{"formula": "Sn₃Si₅", "sg": "P4̄3m, No. 215", "xc": "WC", "electron effective mass [electron masses]": 0.16}
{"formula": "NiZrGe₂", "sg": "Pmn2₁, No. 31", "xc": "SevenNet-0 (machine-learned potential)", "remark": "without LO-TO splitting", "highest zone-center phonon [cm⁻¹]": 281}
{"formula": "SnGeO4", "sg": "P-421m", "case": "(100) surface, 9.2 Å film", "xc": "PBEsol", "mean distance to the nearest neighbour [Å]": 1.897, "distance between the film's outermost nuclei [Å]": 9.028, "shortest distance between two atoms [Å]": 1.807}
{"formula": "SnSeTe", "sg": "P3m1, No. 156", "case": "free-standing 2D crystal, 1 layer", "xc": "PBEsol+D3(BJ)", "remark": "doubtful", "work function [eV]": 4.9}
{"formula": "GaS", "sg": "P6̄m2, No. 187", "xc": "r2SCAN+D3(BJ)", "lattice constant a [Å]": 3.576, "lattice constant c [Å]": 15.49, "density [g/cm³]": 3.943, "mean distance to the nearest neighbour [Å]": 2.325, "mean spacing of the layers [Å]": 7.744, "experiment": "GaS (P63/mmc): density = 3.86 g/cm³ (298 K)"}
{"formula": "AgMg", "sg": "R3̄m, No. 166", "xc": "LDA", "formation energy [eV per atom]": -0.1, "experiment": "AgMg (β-brass type): formation enthalpy = -36.9 kJ/mol (273 K)"}
{"formula": "HgCdSSe", "sg": "R3m, No. 160", "case": "(112̄0) surface, 8.5 Å film", "xc": "PBE+D3", "surface energy [J/m²]": 0.4}
{"formula": "SnPbSc₂O₆", "sg": "R3, No. 146", "case": "Va_Sc⁰ defect (site 2 of 2), 30-atom cell", "xc": "PBEsol", "mean outward shift of the defect site's first shell of neighbours [Å]": 0.242, "largest shift of a host atom [Å]": 0.642}
{"formula": "B₂AsN", "sg": "Cm, No. 8", "xc": "WC", "remark": "doubtful: it includes the strain energy of another functional's geometry", "energy of mixing from BAs and BN in the P63mc structure [meV/atom]": 502.7}
{"formula": "AlIn", "sg": "P4/mmm", "xc": "revPBE", "remark": "doubtful", "density of states within about 0.4 eV of the Fermi level [states/eV per atom]": 0.443}
{"formula": "NiAs-type TiAs", "case": "Co_Ti defect, under -0.8% of biaxial strain in the (0001) plane, 1 in 18", "xc": "PBEsol", "density of states within about 0.4 eV of the Fermi level [states/eV per atom]": 0.765, "spin polarisation near the Fermi level [%]": -0.85, "net spin moment of the cell [μB]": 1.742, "largest spin moment on one atom [μB]": 0.861}
{"formula": "W₂AlAgO₈", "sg": "P2/c, No. 13", "xc": "r²SCAN", "volume [Å³ per atom]": 12}
{"formula": "FeLiAs", "sg": "P4/nmm, No. 129", "case": "(100) surface, 9.3 Å film", "xc": "PBE", "remark": "doubtful", "calculated band gap [eV]": 0.0}
{"formula": "FePS3", "case": "neutral P vacancy in a sheet, 30-atom cell", "xc": "HSEsol", "ionization energy [eV]": 5.5}
{"formula": "GaAlS3", "sg": "C2/m", "xc": "PET-OMat-S+D3(BJ) (machine-learned potential)", "volume [Å³ per atom]": 19}
{"formula": "SnSiGe2", "sg": "Pm", "case": "Co substituting for Si (site 1 of 3), 1 in 6", "xc": "r2SCAN+rVV10", "remark": "doubtful: it includes the strain energy of another functional's geometry", "substitution energy [eV]": 1.6}